Calculated properties

Q: What does PBEsol give for tetragonal AlZn2Zr (P4/mmm, no. 123)?
A: The density of states within about 0.2 eV of the Fermi energy is 0.327 states/eV per atom, the mean Fermi velocity ⟨vF⟩ is 6.084 10⁵ m/s, the Hill shear modulus is 75.05 GPa, the Hill-averaged Young's modulus is 184.0 GPa, the C11 is 195.2 GPa and the C12 is 72.44 GPa.

Q: What does PBEsol give for cubic O2Rh (Fm-3m, no. 225)?
A: The density of states within about 0.2 eV of the Fermi energy is 0.463 states/eV per atom, the mean Fermi velocity ⟨vF⟩ is 4.573 10⁵ m/s and the ΔE relative to the rutile structure is 283.0 meV/atom.

Q: What does PBEsol give for tetragonal AgHgNaO2 (I4mm, no. 107) (5 GPa)?
A: The density of states within about 0.2 eV of the Fermi energy is 0.123 states/eV per atom.

Task: estimate the PBE+rVV10L result for hexagonal N2NbTa (P-6m2, no. 187) (+3.6% shear, axes [1-100] and [0001]).
Answer: density of states within about 0.2 eV of the Fermi energy 0.197 states/eV per atom, mean Fermi velocity ⟨vF⟩ 4.318 10⁵ m/s, E(ε) − E(0) 8.820 meV/atom and shear component of the stress tensor 7.347 GPa

Task: estimate the PBE result for Cu3Au-type Ir3Nb.
Answer: density of states within about 0.2 eV of the Fermi energy 0.400 states/eV per atom, mean Fermi velocity ⟨vF⟩ 5.932 10⁵ m/s, Hill shear modulus 208.8 GPa, Hill-averaged Young's modulus 513.9 GPa, C11 529.6 GPa and C12 212.6 GPa

Q: What does PBE give for cubic La2MnO6Ti (Fm-3m, no. 225)?
A: The density of states within about 0.2 eV of the Fermi energy is 0.281 states/eV per atom, the near-EF spin polarization is -90.67 % and the largest local spin magnetic moment μ_spin is 1.480 μ_B.

Task: estimate the MS2 result for ZrTiNb2N4 (R3m) (+2% biaxial strain in the (0001) plane).
Answer: density of states within about 0.2 eV of the Fermi energy 0.404 states/eV per atom

Task: estimate the PBE result for orthorhombic La2MoN6W (Pmm2, no. 25) (2.5 GPa).
Answer: density of states within about 0.2 eV of the Fermi energy 0.090 states/eV per atom